Simulation summary

Q: What does r²SCAN give for Rh2Ir2Pd [I4/mmm]?
A: The ρ is 16.35 g/cm3, the energy relative to competing phases is 42 meV atom⁻¹, the cohesive energy (E_coh) is 5.83 eV per atom and the density of states at the Fermi energy is 1.29 per eV per atom.

Task: estimate the r²SCAN result for triclinic Ga₁₁Re₁₀Si₉ [No. 1].
Answer: ρ 11.67 g/cm3, energy relative to competing phases 32 meV atom⁻¹, cohesive energy (E_coh) 5.23 eV per atom and density of states at the Fermi energy 0.15 per eV per atom

Q: What does r²SCAN give for tetragonal TaAgF₆ [No. 132]?
A: The ρ is 5.69 g/cm3, the energy relative to competing phases is -41 meV atom⁻¹ and the cohesive energy (E_coh) is 4.98 eV per atom.

Task: estimate the r²SCAN result for trigonal Ta₂Pb₄O₉ [No. 143].
Answer: ρ 9.49 g/cm3 and cohesive energy (E_coh) 5.57 eV per atom

Task: estimate the r²SCAN result for hexagonal AlBeLiO₃ [No. 186].
Answer: ρ 3.29 g/cm3 and cohesive energy (E_coh) 5.86 eV per atom

Task: estimate the r2SCAN+rVV10 result for BaCaSbH [P4/nmm].
Answer: ρ 4.58 g/cm3, energy relative to competing phases 4 meV atom⁻¹ and cohesive energy (E_coh) 3.47 eV per atom

Task: estimate the r²SCAN result for trigonal Hf₁₁GaN₁₂ [No. 156].
Answer: ρ 12.67 g/cm3, cohesive energy (E_coh) 7.20 eV per atom and density of states at the Fermi energy 0.147 per eV per atom

Q: What does GGA-PBEsol give for CsCl-type InY?
A: The ρ is 6.65 g/cm3 and the density of states at the Fermi energy is 0.50 per eV per atom.

Task: estimate the r²SCAN result for hexagonal Au₃Pd₂Sm [No. 191].
Answer: ρ 13.61 g/cm3, energy relative to competing phases 99 meV atom⁻¹ and density of states at the Fermi energy 0.27 per eV per atom

Task: estimate the r²SCAN result for trigonal Pb₂Ni₃As₂ [No. 164].
Answer: ρ 9.57 g/cm3, cohesive energy (E_coh) 3.77 eV per atom and density of states at the Fermi energy 0.382 per eV per atom

Task: estimate the GGA-PBEsol result for trigonal AlNdTeO₆ [No. 149].
Answer: ρ 5.79 g/cm3

Task: estimate the r²SCAN result for L12 GaPt₃ [No. 221].
Answer: ρ 18.23 g/cm3, cohesive energy (E_coh) 5.43 eV per atom and density of states at the Fermi energy 0.684 per eV per atom

Q: What does r²SCAN give for cubic TiZrBa₂O₆ [No. 225]?
A: The ρ is 6.16 g/cm3, the energy relative to competing phases is 1 meV atom⁻¹ and the cohesive energy (E_coh) is 6.64 eV per atom.

When Cd (P63/mmc) is measured, the density is 8650 kg/m³, or 8.65 g/cm³ (hcp, 293 K) and the cohesive energy is 27 kcal/mol (298 K).
Task: estimate the r²SCAN result for hcp Cd [P63/mmc].
Answer: ρ 8.44 g/cm3, cohesive energy (E_coh) 1.07 eV per atom and density of states at the Fermi energy 0.229 per eV per atom

Task: estimate the r²SCAN result for cubic PaBaO₃ [No. 221].
Answer: ρ 7.64 g/cm3, energy relative to competing phases 57 meV atom⁻¹ and cohesive energy (E_coh) 6.84 eV per atom

Q: What does r²SCAN give for monoclinic ordered Mg₀.₅Cd₀.₅F₂ [No. 13]?
A: The ρ is 4.67 g/cm3, the energy relative to competing phases is 29 meV atom⁻¹ and the cohesive energy (E_coh) is 4.19 eV per atom.